According to r2SCAN+rVV10 with HSE06 band edges, lanthanum yttrium oxide (001) [Pnma] on aluminum antimonide (110) [F-43m] has a valence offset (film less substrate) of -2.90 eV and a conduction offset (film less substrate) of 1.90 eV. At the r2SCAN level, amorphous Mg0.7Be0.3O1 on 4H-SiC (remark: a learned potential made the glass) shows an insulator density of 2.767 g/cm³ and an insulator's optical permittivity of 2.797.